DFT results

A Ca-for-La substitution (CaLa) in tetragonal LaPd5P (space group P4/mmm, tetragonal) (1 in 4) was studied in r2SCAN+SOC, where its ΔE_sub equals 0.23 eV. Within PBEsol+SOC, BaHAt (space group P4/nmm) is found to have a computed max. energy gap near E_F of 2.059 eV and a computed occupied-unoccupied gap of 2.059 eV. Within r²SCAN, orthorhombic WGe2 (space group Pnma, orthorhombic) is found to have an average volume per atom of 15.7 Å³/atom. monoclinic In3Ga3Al2P2As6 (space group C2, monoclinic) was studied in PET-OMat-S (machine-learned potential), where its ΔH_f equals -0.34 eV atom⁻¹. Within PBEsol, a neutral Al vacancy (next to 12 Al) in CoCuAl4 (space group P3m1) (24-atom cell) (remark: doubtful) is found to have a net spin magnetization integrated over the cell of 2.632 μ_B. Within PET-OMAD-S (machine-learned potential), the neutral Ta vacancy (VTa) (11-fold site) in hexagonal Ta6Ga5 (space group P63/mmc, hexagonal) (44-atom cell, Ta-rich) is found to have an E_f of 2.10 eV. The neutral Cu vacancy (VCu) in rhombohedral Cs2Cu3SnF12 (space group R-3m, rhombohedral) (36-atom cell) was studied in PBEsol (remark: not the ground state; doubtful: the moment doesn't fit the electron count, so bands are partly filled on this k-mesh), where its computed max. energy gap near E_F equals 2.005 eV and its computed occupied-unoccupied gap equals 0.000 eV. Within r²SCAN, the (101) surface of LaRu2Sb2 (space group I4/mmm) (4.1 Å film) is found to have a mean nearest-neighbor separation of 2.630 Å, a z_max − z_min of the slab's atomic positions of 3.630 Å and a closest atom–atom distance of 2.507 Å. A Ge-for-In substitution (GeIn) in hexagonal Mg2Ni3In3 (space group P63/mcm, hexagonal) (1 in 12) was studied in mBEEF (remark: doubtful: it includes the strain energy of another functional's geometry), where its ΔE_sub equals -0.21 eV. The (110) surface of WRh (space group P4/mmm) (7.7 Å film) was studied in WC (remark: doubtful: it includes the strain energy of another functional's geometry), where its surface energy σ equals 3.54 J/m². Within PBEsol, a rhombohedral In2Te3(0001) slab (space group R-3c, rhombohedral) (10.0 Å film) (remark: doubtful: the cells may differ in a second way, such as a distortion that only some of them made, so their differences needn't come from the stated change) is found to have a surface energy σ of 0.04 J/m². Within PBEsol, monoclinic Pd5PtB4 (space group C2, monoclinic) is found to have an average volume per atom of 11.8 Å³/atom. An As-for-Si substitution (AsSi) in a sheet of SiP (1 in 32) was studied in r²SCAN, where its unit cell dimension a equals 3.525 Å, its separation of the outermost nuclei along the surface normal equals 4.376 Å, its mean dopant-site bond length (CN = 4) equals 2.375 Å and its areal strain based on area per atom equals 0.292 %. Within r²SCAN, the neutral Sn vacancy (VSn) in hexagonal Hf6RhSn2 (space group P-62m, hexagonal) (27-atom cell, from the pure elements) is found to have an E_f of 3.49 eV. A Ga-for-Ge substitution (GaGe) in orthorhombic BaRh3Ge2 (space group Imma, orthorhombic) (1 in 12) was studied in r²SCAN, where its ΔE_sub equals 0.13 eV. a tetragonal NaAg2Cl3(1 0 0) slab (space group I4/mmm, tetragonal) (9.7 Å film) was studied in r²SCAN, where its E_vac − E_VBM equals 5.55 eV. triclinic Al3GaP4S12Se4 (space group P1, triclinic) was studied in PBEsol, where its average volume per atom equals 22.9 Å³/atom. Within r²SCAN, a Mg-for-Zn substitution (MgZn) (site 2 of 2) in hexagonal CdZn2S3 (space group P63mc, hexagonal) (1 in 16) is found to have a ΔE_sub of -1.35 eV. Within PBEsol, Ti substituting for Sc in CrB-type ScSi (space group Cmcm) (1 in 14) is found to have a ΔE_sub of 0.39 eV. Within HSE06, an Al-for-Mg substitution (AlMg) in orthorhombic MgCu2O3 (space group Pmmn, orthorhombic) (1 in 8) (remark: doubtful: the cells may differ in a second way, such as a distortion that only some of them made, so their differences needn't come from the stated change) is found to have an average DOS within approximately ±0.4 eV of the Fermi level of 0.229 states/eV per atom. a tetragonal PdNiSn4(1 0 1) slab (space group P4/mmm, tetragonal) (3.7 Å film) was studied in HSE06 (remark: doubtful: it includes the strain energy of another functional's geometry), where its surface energy σ equals 0.65 J/m². Within LDA+SOC, a tetragonal Mn3FeNi2(1 1 0) slab (space group P4/mmm, tetragonal) (4.0 Å film) is found to have a total magnetic moment per atom of 2.47 μ_B/atom. Within r2SCAN+SOC, In substituting for Al (next to 1 Au and 3 Ge) in CaAuAl4Ge2 (space group R-3m) (1 in 16) is found to have a ΔE_sub of 0.42 eV. Within r2SCAN+D3(BJ), a neutral Ca self-interstitial (Ca_i) in trigonal Ca2CdI6 (space group P-31m, trigonal) (27-atom cell) (remark: doubtful: the moment doesn't fit the electron count, so bands are partly filled on this k-mesh) is found to have a net spin magnetization integrated over the cell of 1.25 μ_B and a largest on-site spin moment of 0.186 μ_B. Within PBEsol+DMFT, a rhombohedral V3AgS6(11-20) slab (space group R-3, rhombohedral) (5.5 Å film) is found to have a largest persistent d-electron local moment in the paramagnet of 0.409 μ_B and a max. d-shell μ_inst of 1.829 μ_B. Within PET-OMAD-S (machine-learned potential), orthorhombic Sr4Au6AlGa (space group Fmm2, orthorhombic) (remark: doubtful: the cell and its end members may not have kept one structure) is found to have a mixing enthalpy with respect to Pmm2 Sr2Au3Ga and Pmm2 Sr2Au3Al of -0.147 meV per atom. Within HSE06+D3(BJ), a 2D sheet of monoclinic Mo2S2SeTe (space group Pm, monoclinic) (3 layers) (remark: doubtful) is found to have an electron affinity χ of 3.62 eV. Within PBEsol, tetragonal CsHBr2 (space group I4/mcm, tetragonal) is found to have an average volume per atom of 33.5 Å³/atom. Within r²SCAN, a (100) film of HgZnS2 (about 10 Å thick (on the ordered crystal's own axes), with Te for the outermost S) is found to have an E_vac − E_VBM of 5.56 eV. Within r²SCAN, a cubic WIr3(1 1 1) slab (space group Pm-3m, cubic) (8.9 Å film) is found to have a surface energy σ of 2.46 J/m². Within PBEsol, trigonal Mn2ZnO6 (space group P-31m, trigonal) is found to have an average volume per atom of 9.5 Å³/atom. Within PBEsol+DMFT, Cu4Al7NiO16 (space group P2/m) (far pair) is found to have a largest persistent d-electron local moment in the paramagnet of 0.945 μ_B and a max. d-shell μ_inst of 1.388 μ_B.